DFT results

HSE06 run on Hg₂Cd₂Mg₂TeS₅ (space group C2), +3% strain along [010], no Poisson relaxation finished: calculated smallest direct gap = 1.511 eV, energy relative to the unstrained cell = 4.665 meV/atom, uniaxial stress, positive in tension = 1.887 GPa
HSE06 run on B₂NAs (space group I4̄2d) finished: calculated smallest direct gap = 3.055 eV